DFT results

orthorhombic Al4RuCuNbTi in Pmm2, no. 25, 1:1 superlattice | DFT-PBE | mean distance from Cu to its 12 nearest neighbours: 2.801 Å